First-principles data

When the surface reaction SiH3Br_ads → SiH3_ads + Br_ads on single-crystal Mo(110) is calculated with r2SCAN+rVV10//rev-vdW-DF2 (remark: the same calculation in rev-vdW-DF2 missed its lab check; it probably has a faster way to split; no saddle, as the path falls straight to the products), the forward barrier on the proposed reaction coordinate, measured from the adsorbed reactant is 0.09 eV and the highest energy on the proposed pathway, relative to the vapor-phase reactant is -2.78 eV.
When the reaction Ru(chd)(CO)3* → Ru(chd)(CO)2* + CO* on Ru(0001) precovered with 10.1 H per nm² (1.59 nm² cell, chd: 1,3-cyclohexadiene) is calculated with RPBE//rev-vdW-DF2 (remark: the search may have missed a lower arrangement of the layer; no saddle was found on the path; the top lies below the separated reactants or products), the forward barrier on the proposed reaction coordinate, measured from the adsorbed reactant is -0.04 eV, the highest energy on the proposed pathway, relative to the vapor-phase reactant is -0.52 eV and the shift in the gas-referenced energy maximum of the proposed path relative to the clean surface is 0.53 eV.